Calculated properties

formula	symmetry	case	theory	remark	calculated VBM–CBM gap [eV]	measured
rutile magnesium fluoride	-	(110) in-plane biaxial strain of +3%, no out-of-plane cell relaxation	rev-vdW-DF2	-	6.69	unstrained MgF2 (P42/mnm): band gap = 12.0 eV
rhombohedral Ge3Bi2Se3Te3	R3m, #160	-	r²SCAN+rVV10	-	0.00	-
orthorhombic magnesium tetraboride	Pnma, #62	-	mBJ	-	0.51	-
monoclinic silver tetrachloroaurate	C2/m, #12	-	LDA (VWN)	-	0.53	-
CrV2CN2	Fmmm	-1% biaxial strain in the (001) plane	HSE06	-	0.00	-
tetragonal BaV5O8	P4/m, #83	lattice fixed to that of BaNb5O8	PBEsol+DMFT	-	0.00	-
Ga3Al5P7As	R3m	+1.5% biaxial strain in the (0001) plane, other dimensions held	TM	-	1.55	-
triclinic sodium manganese dioxide	P-1, #2	-	PBEsol+SOC	-	1.30	-
monoclinic Ga4PAsBiSb	Pm, #6	-	vdW-DF3-opt2	-	0.00	-
Bi2O3	P-421c	-	SCAN	-	1.82	band gap = 2.58 eV (β, indirect)
HfTiBr6	P-31m	-	PBEsol	-	0.00	-
wurtzite magnesium sulfide	-	-	HSE06	-	4.54	-
Pb2Sn2S3Te	Cm	-	r²SCAN0	doubtful	0.84	-
orthorhombic ordered SnS0.6Te0.4	Immm, #71	-	TASK	-	0.00	-
triclinic CH3N3O2Se	P-1, #2	at 4 gigapascals	LDA	-	3.31	-
La3TiAl2O9	P-3m1	at 3 GPa	PBEsol	-	0.00	-
Mg3YTe4	Cmmm	-	PBEsol+SOC	-	0.00	-
IrCo3	Imm2	-	OFR2	-	0.00	-
RhPdNi2Si2	P4mm	-	r2SCAN	-	0.00	-
MgScNO	Pbcm	at 6 GPa	HSE06	-	2.71	-
SrPtZn4	P-6m2	-	PBEsol	-	0.00	-
rhombohedral NaCdI3	R-3, #148	(0001) in-plane biaxial strain of +2%, no out-of-plane cell relaxation	vdW-DF2	-	1.60	-
hexagonal HfZrCu2Ga2	P-6m2, #187	P-6m2 ordering, 25% unlike pairs	HSE06	-	0.00	-
FePSe	P21/c	+1.5% uniaxial strain along [001]	B1WC	-	1.21	-
cubic carbon disulfide	Pa-3, #205	-	r²SCAN+rVV10	-	3.37	-
triclinic C2H7N3S2	P-1, #2	at 1 gigapascals	HSE06+D3(BJ)	-	2.46	-
monoclinic C16Co3CrNO14	P2_1/m, #11	at 6 gigapascals	r²SCAN+rVV10	-	1.85	-
hexagonal BaPb3O4	P-62c, #190	-	r2SCAN	-	2.43	-
orthorhombic sulphur dioxide	Aea2, #41	+2% uniaxial deformation along [010]	HSE06+D3	-	4.58	-
triclinic C10H14O4Pt	P-1, #2	ε_biax = -0.8% in the (001) plane	r²SCAN+D3(BJ)	-	2.57	-
trigonal Ga4AlBAs6	P3m1, #156	ε_biax = +2% in the (11-20) plane	rev-vdW-DF2	-	0.00	-
tetragonal ScPt6Ag	P4/mmm, #123	ε_biax = +1.6% in the (001) plane	r²SCAN+SOC	-	0.00	-